{"formula": "Ni₆Si₂Ge", "sg": "P6̄, No. 174", "case": "at p = 20 GPa", "xc": "PW91", "density of states within about 0.2 eV of the Fermi energy [states/eV per atom]": 0.394}
{"formula": "NbMo₂S₃Se₃", "sg": "P3m1, No. 156", "case": "+2.25% (0001) biaxial strain", "xc": "TPSS", "density of states within about 0.2 eV of the Fermi energy [states/eV per atom]": 0.298}
{"formula": "NbP", "sg": "F-43m", "xc": "r²SCAN", "cell volume per atom [Å³/atom]": 21.5}
{"formula": "K3ZnH5", "sg": "I4/mcm", "case": "+1.5% biaxial strain in the (001) plane, other dimensions held", "xc": "PBEsol", "theoretical min. direct gap [eV]": 3.576}